formula & symmetry & system & theory & remark & result \\
\hline
F on O's site in amorphous Ga-Zn oxide (Ga:Zn = 5:1) & - & at an O site originally bonded to Ga at 1.84 Å, Ga at 1.88 Å, Ga at 1.90 Å & DD-PBE0 & a learned potential made the glass; not checked against measurements; one site in one model & energy change on filling the oxygen vacancy from ½F2 (charge 0 before and +1 after, Fermi level at the conduction band edge, negative if favourable) -3.51 eV; energy change on filling the oxygen vacancy from ½F2 (charge +2 before and +1 after, Fermi level at the conduction band edge, negative if favourable) -6.17 eV \\
Ga_i near the a-Al2O3/a-InGaZn4O7 interface & - & z = 4.6 Å into a-Al2O3 (z = 0 at interface 2), nearest bonded atoms 4 O at q = +3 and 1 O at q = +1 & HSE06 hybrid DFT & one site in one model; a metastable level; this method missed its lab check & E(+2/+1) − EV, with EV of amorphous InGaZn4O7 2.41 eV; CTL (+2/+1) depth below the a-InGaZn4O7 CBM 0.06 eV; E(+2/+1) − EV, with EV of amorphous Al2O3 2.26 eV; CTL (+2/+1) depth below the a-Al2O3 CBM 3.18 eV \\
α-cristobalite SiO2(101) with 4.9 single silanols per nm² & - & surface O atom (bonded to H and Si, and to Fe of the adsorbate; level with the adsorbate-free surface's top heavy atom) beside the adsorbed product of the step O-Fe(C5H5)* + HCOOH → O-Fe(O2CH)* + CpH (earlier: FeCp2 binds at O-H and loses Cp as CpH), coverage 0.61 per nm² & r2SCAN on r2SCAN+rVV10 geometries & the product may have lower forms; less sure, as electrons probably drifted into a level that the hole pulls down & final-state partial charge on O from Bader analysis, including the charge of the core hole -0.89 e \\
dissociation of adsorbed WOI3 into adsorbed WI3 and O on W(110) & - & - & r2SCAN+rVV10//rev-vdW-DF2 & this method puts whole depositions too far uphill; a bond is so stretched that an adsorbate may be little more than its pieces & reaction energy for separately adsorbed reactants and products -0.85 eV \\
rhombohedral LaAlO3 & R-3c & N on O's site next to a vacancy of La, charge +1, C1 symmetry, further mode above the host's phonon bands: the 2nd highest of 3, largest on an O with 2 Al and 2 La as neighbours & r2SCAN meta-GGA & - & ν_harm 804 1/cm \\
bare β-Ga2O3(010) & - & surface Ga atom (bonded to 4 O; 1.8 Å below the adsorbate-free surface's top heavy atom) beside reacted Si2Cl6 (split into Cl4Si2 (on O) and 2 × Cl (on Ga)), coverage 0.73 per nm² & r2SCAN+rVV10 & the surface is metastable, as it has a lower form; other products may be lower & minimum Ga–O bond length 1.85 Å; length of the longest gallium–oxygen bond 2.00 Å \\
0°-aligned WS2 bilayer undergoing interlayer slip from AbA-BcB to AbA-CaC stacking & - & anion sites in capitals, lowest plane first, at a biaxial strain of +1% & optB86b-vdW & not checked against measurements & peak interlayer shear stress τ_max 469 MPa \\
transition state of the gas-phase protolysis Ru(CH3)Cp(CO)2 + HBr → RuCpBr(CO)2 + CH4 & - & S = 0 pathway, step 2 of 2 & ωB97X-D3(BJ) & - & absolute value of the imaginary frequency 74 1/cm; d(Ru–H) of the additional bond between the reactants 2.01 Å; MBO of the extra Ru–H bond between the two reactants 0.15; d(C–Br) of the additional bond between the reactants 2.64 Å; MBO of the extra C–Br bond between the two reactants 0.25; total Hirshfeld charge of the reactant 1 fragment 0.49 e \\
interstitial O near the interface of amorphous HfO2 on amorphous In3GaZn2O8 & - & 0.3 Å into the amorphous In3GaZn2O8 from interface 2, bonded to 1 Hf + 1 In + 1 O at charge 0, bonded to 2 Hf + 1 In at charge -2 & HISS & one site in one model; a metastable level in HSE06; not converged with the cell's size; its depth differs with its charge; the same calculation in HSE06 missed its lab check & E(-1/-2) − EV, with EV of amorphous In3GaZn2O8 1.94 eV \\
non-polar orthorhombic (Pbcn) HfO2 with Al on 6.25% of the cation sites and H on 3.12% of the anion sites & - & stress-free, one quasi-random Hf30Al2O62H2 cell & HSE06 on r2SCAN+rVV10 geometries & not checked against measurements & relative energy (polar Pca2_1 phase = 0) -6.5 meV per formula unit \\
amorphous gallium zinc oxide with an atomic Ga:Zn ratio of 1:1 & - & O atom (bonded to 1 Ga and 3 Zn; 3.44 Å from the defect) at interstitial H (charge -1; as a hydroxyl; nearest metals Zn at 2.5 Å, Ga at 2.6 Å, Ga at 2.6 Å, Zn at 2.7 Å and Zn at 2.9 Å) & HSE06 on r2SCAN geometries & such values missed their lab check; a learned potential made the glass; metals trap two of the electrons & electric quadrupole coupling constant C_Q of the O-17 nucleus -2.86 MHz \\
amorphous gallium zinc oxide with an atomic Ga:Zn ratio of 2:1 & - & O atom (neighbours Ga at 1.80 Å (which has 3 O), Zn at 1.98 Å (5 O), Zn at 1.98 Å (5 O); 2.04 Å from the defect) at an O vacancy with one H 3.6 Å away (charge 0; as H on metal; the missing O was bonded to 2 Ga and 1 Zn; the metals nearest to the vacant site are Ga at 1.6 Å, Ga at 1.8 Å, Zn at 2.1 Å, Ga at 3.2 Å and Ga at 3.3 Å) & LAK on r2SCAN geometries & not checked against measurements; a learned potential made the glass; this form is never the stable one in HSE06 & A_iso(¹⁷O) -28.9 MHz; ¹⁷O hyperfine tensor eigenvalue closest to zero -15.6 MHz; principal ¹⁷O hyperfine coupling constant of intermediate magnitude -15.9 MHz; principal value of A(¹⁷O) with the largest magnitude -55.1 MHz \\
gaseous CS & - & name: carbon monosulfide & binary-encounter-Bethe (BEB) theory on G0W0 levels//ωB97X-D3(BJ) & this method missed its lab check & peak value of the total electron ionisation cross-section Q_ion 5.07 Å² \\
Si (elemental silicon) & - & Ni-Zn pair (Ni_i–Zn_Si), charge 0, spin 1, about C3v symmetry, nucleus: Si with 4 Si at 2.36 Å, 5.99 Å from the atom with the most spin, mean of 6 alike & HSE06 hybrid DFT & the ground state is unsure & Voronoi spin population of the atom 0.019 electrons; spin-up minus spin-down s occupation in the atom's PAW sphere 0.002 electrons; PAW-sphere p spin population of the atom 0.007 electrons; integrated d spin density inside the atomic PAW sphere 0.001 electrons \\
amorphous oxide with a metal composition of In:Ga:Zn = 1:3:6 & - & O atom (bonded to 2 Ga and 2 Zn; 3.73 Å from the defect) at an O vacancy with one H 3.7 Å away (charge -1; as H on metal; the missing O was bonded to 1 Ga and 3 Zn; the metals nearest to the vacant site are Ga at 1.3 Å, Ga at 1.7 Å, Zn at 2.3 Å, Zn at 3.3 Å and Zn at 3.4 Å) & LAK on r2SCAN geometries & such values missed their lab check; a learned potential made the glass; metals trap two of the electrons, and in HSE06 such forms are almost never as stable as charge +1 & electric quadrupole coupling constant C_Q of the O-17 nucleus 2.98 MHz \\
zero-bias junction of w-Ga0.67Sc0.33N(0001) with Zr-terminated ZrN(111) on both sides & - & single-domain film of 8 cation layers, zigzag-chain ordering of the minority cation, NaCl-type ZrN coherently strained to the film & RPBE on r2SCAN+rVV10 geometries & not checked against measurements; an interface reacted; carriers spilled into the film in r2SCAN+rVV10, so barriers and fields reflect a pinned band edge, not the interface & through-thickness electric field in the film (positive along P, negative against it) 6.9 MV/cm \\
amorphous oxide with a metal composition of In:Ga:Zn = 4:1:1 & - & In atom (bonded to 6 O at 2.17 to 2.26 Å), undefected host, quenched structure no. 5 & r2SCAN meta-GGA & such values missed their lab check, which had only other elements; a learned potential made the glass & quadrupole coupling constant C_Q of ¹¹⁵In 77 MHz; electric field gradient asymmetry parameter 0.73 \\
Mo-doped ZnO (P63mc, 6.25% of Zn sites substituted, 2.6×10²¹ cm⁻³) & - & periodic array of neutral dopants, undoped r2SCAN lattice, site symmetry m, no SOC & r2SCAN meta-GGA & not checked against measurements; another form is close in energy, and other methods may prefer it & mean energy of the lowest minority-spin Mo d level in the conduction band above the valence band edge 3.79 eV; lower edge of the lowest minority-spin Mo d band in the conduction band relative to the VBM 3.56 eV; top of the lowest spin-minority Mo d-derived band in the CB, measured from the VBM 3.97 eV; filling of the lowest minority-spin Mo d level in the conduction band 0.0 %; fraction on Mo of the lowest Mo d level in the minority-spin conduction band 69 % \\
wurtzite GaN & P63mc & Cd on Ga's site next to a vacancy of Ga, net spin 3 μB at charge -1 and 2 μB at charge -2 & r2SCAN meta-GGA & the spin is unsure; the pair isn't bound at some charges; such values missed their lab check & emission FWHM at 0 K for electron capture in charge state -1 0.31 eV; luminescence band width at 0 K for capture of a hole by the defect with charge -2 0.33 eV \\
thermal ALD of Cu on Cu(111) using Cu(dmap)2 followed by HI and then H2 & - & doses: 10 Pa for 2 s then 100 Pa for 10 s then 100 Pa for 10 s, with 5 s purges, dmap: 1-dimethylamino-2-propoxide & a mean-field microkinetic model on RPBE//rev-vdW-DF2 (worse than guessing on published processes) & this model missed its lab check; deposition by the precursor itself is probably false at low temperatures; the precursor already loosens a ligand as it lands; the model has no sink for the precursor's carbon, so any that stays limits growth; etching; that may be false, as this functional puts deposition too far uphill; etching may be this functional's error & net growth per cycle of copper at a deposition temperature of 300 °C -4.6 atoms/nm²; net growth per cycle of copper at a deposition temperature of 400 °C -260 atoms/nm² \\
beta-trisilicon tetranitride & - & Ti-Si pair (Ti_Si–Si_N), charge +3, spin 1, on the N site with 3 Si at a mean 1.74 Å, about Cs symmetry, nucleus: Si with 4 N at 1.70 to 1.76 Å, 2.8 Å from the atom with the most spin & HSE06 hybrid DFT & the isotropic part lacks core polarization & ²⁹Si principal hyperfine coupling constant (smallest in magnitude) -0.81 MHz; median-magnitude eigenvalue of A(²⁹Si) -0.84 MHz; silicon-29 hyperfine interaction along the principal axis of strongest coupling -2.49 MHz \\
P21/c monoclinic phase of Hf0.5Zr0.5O2 with Mg dopants on 3.12% of cation sites and Ta co-dopants on 6.25% & - & fully relaxed Zr15Hf14Ta2MgO64 supercell, one special quasi-random structure & HSE06 hybrid DFT & not checked against measurements & mean optical dielectric constant 4.40 \\
m-zirconium(IV) oxide & - & Nb-Mg pair (Nb_Zr–Mg_Zr), charge -2, spin 1/2, about C1 symmetry, nucleus: Nb with 7 O at 1.99 to 2.28 Å, part of the defect and with the most spin & DD-PBE0 on HSE06 geometries & transition-metal guests' couplings missed their lab check; much of the isotropic part may be the PAW potential's error; the PAW potential put a test molecule's isotropic part far off; the orbital term is left out, and may be large & isotropic HFCC of niobium-93 -229 MHz \\
CuH adsorbed on the Al/Cu-terminated (001) surface of η2-CuAl, indexed with b < c < a & - & - & rev-vdW-DF2 & - & d(Cu_ads–Al_surf), shortest 2.48 Å; d_min(Cu_ads-Cu_surf) 2.50 Å; d(H_ads–Al_surf), shortest 1.77 Å; Cu–H bond distance in the adsorbate 1.63 Å \\